AbA/CaC/AcA/CaC-stacked 4-layer MoS₂, atomic planes listed from the bottom, A/B/C for anions and a/b/c for cations | optB86b-vdW (remark: not checked against measurements) | mean electrostatic potential at layer 2's atoms minus layer 1's (from the bottom) 64.5 mV | mean electrostatic potential at layer 3's atoms minus layer 2's (from the bottom) -0.1 mV | mean electrostatic potential at layer 4's atoms minus layer 3's (from the bottom) -7.7 mV
a 5-layer stack of BN in Ab Bc Cb Ba Ac stacking, sites lettered from the bottom, anions in capitals | rev-vdW-DF2 (remark: not checked against measurements) | mean electrostatic potential at layer 2's atoms minus layer 1's (from the bottom) 161.0 mV | mean electrostatic potential at layer 3's atoms minus layer 2's (from the bottom) 8.0 mV | mean electrostatic potential at layer 4's atoms minus layer 3's (from the bottom) 136.9 mV | mean electrostatic potential at layer 5's atoms minus layer 4's (from the bottom) 108.0 mV
6-layer WS₂ with AbA BcB AbA BcB AbA BcB stacking, atomic planes listed from the bottom, A/B/C for anions and a/b/c for cations | r2SCAN+rVV10 (remark: not checked against measurements) | mean electrostatic potential at layer 2's atoms minus layer 1's (from the bottom) -45.7 mV | electron transfer upward from layer 1 to layer 2 1.65 ×10¹² cm⁻² | mean electrostatic potential at layer 3's atoms minus layer 2's (from the bottom) 54.6 mV | electron transfer upward from layer 2 to layer 3 -1.73 ×10¹² cm⁻² | mean electrostatic potential at layer 4's atoms minus layer 3's (from the bottom) -54.5 mV | electron transfer upward from layer 3 to layer 4 1.74 ×10¹² cm⁻²
AbA/CaC/AcA/CaC-stacked 4-layer WSe₂, atomic planes listed from the bottom, A/B/C for anions and a/b/c for cations | HSE06 on r2SCAN+rVV10 geometries (remark: not checked against measurements) | mean electrostatic potential at layer 2's atoms minus layer 1's (from the bottom) 52.1 mV | mean electrostatic potential at layer 3's atoms minus layer 2's (from the bottom) 0.4 mV | mean electrostatic potential at layer 4's atoms minus layer 3's (from the bottom) -7.5 mV
a 3-layer stack of H-MoTe2 in AbA BcB CaC stacking, sites lettered from the bottom, anions in capitals | HSE06 on r2SCAN+rVV10 geometries (remark: not checked against measurements) | mean electrostatic potential at layer 2's atoms minus layer 1's (from the bottom) -43.0 mV | mean electrostatic potential at layer 3's atoms minus layer 2's (from the bottom) -58.7 mV
a 4-layer stack of MoSe2 in AbA BcB AbA BaB stacking, sites lettered from the bottom, anions in capitals | HSE06 on r2SCAN+rVV10 geometries (remark: not checked against measurements) | mean electrostatic potential at layer 2's atoms minus layer 1's (from the bottom) -36.8 mV | mean electrostatic potential at layer 3's atoms minus layer 2's (from the bottom) 45.1 mV | mean electrostatic potential at layer 4's atoms minus layer 3's (from the bottom) -7.3 mV
4-layer stack of InSe in AbbA BccB AbbA BccB stacking, atomic planes listed from the bottom, A/B/C for anions and a/b/c for cations | HSE06 on r2SCAN+rVV10 geometries (remark: not checked against measurements) | mean electrostatic potential at layer 2's atoms minus layer 1's (from the bottom) 13.1 mV | mean electrostatic potential at layer 3's atoms minus layer 2's (from the bottom) 0.4 mV | mean electrostatic potential at layer 4's atoms minus layer 3's (from the bottom) -13.2 mV